Co2P2O7 in #14, (010) surface, 9.7 Å thick
functional: PBEsol
remark: not the ground state
VBM depth below vacuum: 5.62 eV

Li5Tl2 in R-3m, Ag substituting for Tl, 1 in 8
functional: r2SCAN
ΔE_sub: 0.54 eV

In3Te in Pnma, (001) surface, 16.1 Å film
functional: BEEF-vdW
work function φ: 4.08 eV

wolframite-type InNbO4
functional: HSE06
calculated largest gap near E_F: 4.869 eV
calculated gap between the highest occupied and lowest unoccupied levels: 4.869 eV

Sc8FeCu2 in #12, neutral Fe-on-Cu antisite defect, 33-atom host supercell
functional: r2SCAN+rVV10
N(E) within ~0.4 eV of E_F: 0.781 states/eV per atom

TaMo6 in R-3m, (0001) surface, 19.1 Å film
functional: vdW-DF2
N(E) within ~0.2 eV of E_F: 0.689 states/eV per atom

L12 Pt3In in #221, Bi replacing Pt, 4.17% Bi doping
functional: PBEsol
N(E) within ~0.4 eV of E_F: 0.505 states/eV per atom

Zn6S5Se in #5, neutral Se-on-S antisite defect (site 1 of 3), 36-atom host supercell
functional: HSE06
average outward displacement of the defect's nearest neighbors: 0.087 angstrom
maximum host-atom displacement: 0.088 angstrom

LaPd2GeSb in #129, (110) surface, 8.9 Å thick
functional: PBEsol
N(E) within ~0.2 eV of E_F: 0.596 states/eV per atom

In5GaN4As2 in P1, Sn substituting for As (next to 1 Ga and 3 In), 1 in 4
functional: HSE06
N(E) within ~0.4 eV of E_F: 0.049 states/eV per atom

NaAg2BiBr6 in #146, Pt replacing Na, 1 in every 4 substituted
functional: HSE06
calculated largest gap near E_F: 0.638 eV
calculated gap between the highest occupied and lowest unoccupied levels: 0.000 eV

BaMnP2Se8 in #147, (10-10) surface, 15.8 Å thick
functional: r2SCAN+rVV10
remark: doubtful: it includes the strain energy of another functional's geometry
γ_surf: 0.30 J m-2

UNCl in P4/nmm, (100) surface, 7.6 Å film
functional: PBEsol
remark: doubtful
N(E) within ~0.2 eV of E_F: 1.821 states/eV per atom
spin polarisation in the vicinity of the Fermi level: 99.97 %

HfPdZn2 in #216, neutral vacancy on the Zn sublattice (next to 4 Hf and 4 Zn), supercell size: 32 atoms, reference: pure elements
functional: HSE06
remark: doubtful: it includes the strain energy of another functional's geometry
ΔE_f: 0.56 eV

U3Fe2NiAl3 in #189, Cd replacing Al, 1 in every 9 substituted
functional: MACE-MPA-0 (machine-learned potential)
ΔE_sub: 1.05 eV

Nb2MoGa2 in #127, (100) surface, 10.1 Å thick
functional: HISS
work function φ: 4.35 eV

MgHg2Zn2Se5 in #119, In replacing Zn, 1 in every 10 substituted
functional: PBEsol
remark: doubtful
ΔE_sub: 0.67 eV

PtNi2CuAl2 in #99
functional: MACE-MPA-0 (machine-learned potential)
mean atomic volume: 12.6 A^3/atom

Rb2PdPtO4 in #6, neutral vacancy on the Pt sublattice, supercell size: 32 atoms, reference: pure elements
functional: r2SCAN-L
remark: doubtful: it includes the strain energy of another functional's geometry
ΔE_f: 3.46 eV

IrAu8 in #139, Cu replacing Au (next to 11 Au and 1 Ir), 4.17% Cu doping
functional: HISS
N(E) within ~0.4 eV of E_F: 0.366 states/eV per atom

Ba2AuS3 in #12, Cu replacing Au, 1 in every 5 substituted
functional: WC
remark: doubtful: it includes the strain energy of another functional's geometry
ΔE_sub: -0.04 eV

Zr2AuAl2 in P4/mbm, (100) surface, 13.1 Å film
functional: HISS+SOC
remark: doubtful: it includes the strain energy of another functional's geometry
γ_surf: 2.07 J m-2

Sr3As2 in #12, Ge replacing As, 1 in every 14 substituted
functional: B1WC
calculated largest gap near E_F: 0.446 eV
calculated gap between the highest occupied and lowest unoccupied levels: 0.446 eV
net magnetic moment of the simulation cell (spin only): 1 Bohr magnetons
largest local magnetic moment (spin contribution): 0.462 Bohr magnetons

Ca2ZnNAs in #123
functional: PBEsol
formation enthalpy: -0.86 eV per atom

Cd3Zn2S5 in C2, (100) surface, 4.5 Å film
functional: LDA
VBM depth below vacuum: 6.22 eV

CsKZn2As2 in #164, (11-20) surface, 4.2 Å thick
functional: r2SCAN
electron affinity χ: 1.51 eV

Pt5Zn in #123, (110) surface, 9.7 Å thick
functional: HSE06
remark: doubtful: it includes the strain energy of another functional's geometry
γ_surf: 1.83 J m-2

CoNi5In2 in #139
functional: PBEsol+DMFT
largest persistent d-electron local moment in the paramagnet: 1.237 Bohr magnetons
maximum equal-time d-shell moment: 1.681 Bohr magnetons
quasiparticle mass enhancement factor m*/m_b: 2.909

K2AuSb in #63, neutral vacancy on the Sb sublattice, 32-atom host supercell
functional: r2SCAN
average outward displacement of the defect's nearest neighbors: -0.168 angstrom
maximum host-atom displacement: 0.306 angstrom

Sn2Ge2S3Se5, atomically thin sheet
functional: rev-vdW-DF2
remark: doubtful
electron affinity χ: 5.84 eV

Sc4CNSe2 in #10, neutral vacancy on the Sc sublattice (next to 2 C and 1 N), 32-atom host supercell
functional: HSE06
N(E) within ~0.4 eV of E_F: 0.131 states/eV per atom

ordered Mg0.2Cd0.8O in #139
functional: SevenNet-0 (machine-learned potential)
wavenumber of the lowest-lying optical phonon at the Brillouin zone centre (negative if imaginary): -98.69 cm⁻¹